First-principles data

HSE06 on r2SCAN geometries predicts that an O atom (bonded to 2 In and 2 Ga; 3.28 Å from the defect) at an O vacancy (charge +2; the missing O was bonded to 1 In, 1 Ga and 2 Zn; nearest metals Zn at 1.9 Å, Ga at 2.1 Å, Zn at 2.5 Å, In at 3.0 Å and Ga at 3.1 Å) in amorphous InGaZnO4 (remark: such values missed their lab check; a learned potential made the glass; the sign means little, as η is near 1) has a ¹⁷O quadrupolar coupling constant C_Q of 3.31 MHz.